hexagonal Sc$_3$O [P6$_3$22], +1% biaxial strain in the (0001) plane / WC / calculated energy gap 0.00 eV
monoclinic Fe$_2$InGa$_3$Se$_8$ [C2], no spin / DFT (PBEsol) / average volume per atom 23.7 Å³ per atom
BeHg3S4 [R3m] / PET-OMAD-S (machine-learned potential) / formation energy from the elements -0.32 eV/atom
tetragonal ordered Co$_2$Ge$_{0.5}$Si$_{0.5}$ [P4/mmm], on the lattice of Pt4GeSi / MS-B86bl / density of states within about 0.2 eV of the Fermi energy 0.539 states/eV per atom / near-E$_F$ spin polarization 18.74 % / largest atomic spin magnetic moment 1.359 μB
cubic Rh$_2$VAl [Fm$\bar{3}$m] / DFT-LDA / average volume per atom 13.1 Å³ per atom
trigonal Hf$_2$ZrS$_5$Se [P3m1] / N12-SX / calculated smallest valence-to-conduction band gap at the same k-point 1.987 eV / median of the energy distribution of optical transitions 5.570 eV
rhombohedral Ag$_6$AsPO$_8$ [R3], -3% biaxial strain in the (10-10) plane / HSE06 hybrid DFT (remark: doubtful) / strain energy per atom 5.421 meV atom⁻¹ / direction-averaged in-plane stress σ$_{ip}$ (positive for tension) -1.565 GPa
tetragonal KAlSiO$_4$ [I$\bar{4}$], -1.5% biaxial strain in the (001) plane, other dimensions held / mBJ / median of the energy distribution of optical transitions 16.85 eV
Ba2CdSeO6 [Fm-3m], on the lattice of Ba2MgSeO6 / DFT (PBEsol) / reflectivity at 589 nm 15.65 % / refractive index at 589 nm 2.280 / extinction coefficient k at 589 nm 0.233 / refractive index at 193 nm 2.866 / extinction coefficient k at 193 nm 0.716
tetragonal MgPbP$_2$ [I$\bar{4}$2d], +2.4% uniaxial strain along [001] / GAM / hole effective mass m$_h$* harmonically averaged over directions 0.211 mₑ / median of the energy distribution of optical transitions 2.753 eV / strain energy per atom 2.262 meV atom⁻¹ / longitudinal stress in uniaxial tension (+) or compression (−) 1.177 GPa
WMoCo8Al2 [P3m1] / SevenNet-l3i5 (machine-learned potential) / average volume per atom 12.1 Å³ per atom
cubic K$_3$AlF$_6$ [Fm$\bar{3}$m], started as Fm-3m / MS2 (remark: doubtful: it includes the strain energy of another functional's geometry) / formation energy from the elements -3.09 eV/atom; vs lab value: K3AlF6 (I41/a): formation enthalpy -3358.1 kJ/mol
rhombohedral Sc$_2$NiAlO$_6$ [R3] / mBEEF (remark: doubtful: it includes the strain energy of another functional's geometry) / formation energy from the elements -2.92 eV/atom
rhombohedral In$_3$Al$_2$N$_4$Sb [R3m] / HLE17 / density of states within about 0.2 eV of the Fermi energy 0.089 states/eV per atom
orthorhombic HfCuPb [Pnma], +2% biaxial strain in the (100) plane / DFT (PBEsol) / average volume per atom 19.4 Å³ per atom
monoclinic Sn$_3$Ge$_3$STe$_5$ [Cm] / HSE06 hybrid DFT / calculated smallest valence-to-conduction band gap at the same k-point 0.478 eV
triclinic C$_{14}$H$_{12}$N$_2$O$_4$ [P$\bar{1}$], at 6 GPa / TASK / calculated smallest valence-to-conduction band gap at the same k-point 2.449 eV
TaCrIrNi [Pmmm] / DFT (PBEsol) / formation energy from the elements -0.28 eV/atom
Ca2HgO3 [Immm] / TM / formation energy from the elements -2.18 eV/atom
orthorhombic BiInS$_3$ [Cmc2$_1$] / PET-OMAD-S+D3(BJ) (machine-learned potential) / wavenumber of the lowest-lying optical phonon at the Brillouin zone centre (negative if imaginary) 29.44 cm-1
Fe5Ga2Ge [I4/mmm] / r2SCAN meta-GGA / density of states within about 0.2 eV of the Fermi energy 0.793 states/eV per atom / near-E$_F$ spin polarization -49.05 % / largest atomic spin magnetic moment 2.661 μB
rhombohedral TaSe$_2$ [R3m], at 6 GPa / r2SCAN+rVV10 / density of states within about 0.2 eV of the Fermi energy 0.732 states/eV per atom / ⟨v$_F$⟩ 3.028 10⁵ m/s
tetragonal Au$_3$AgIn$_3$Sb$_2$ [I$\bar{4}$m2] / PET-OMAD-S (machine-learned potential) / elastic modulus C$_{44}$ 5.01 GPa / Poisson's ratio (Voigt–Reuss–Hill average) 0.455 / aggregate compressional wave velocity V$_P$ 2.916 km s⁻¹ / transverse acoustic velocity v$_T$ in polycrystalline form 0.836 km s⁻¹ / θ$_D$^el 99.21 K
SnGe3C10 [R3m] / r2SCAN meta-GGA / density of states within about 0.4 eV of the Fermi energy 0.086 states/eV per atom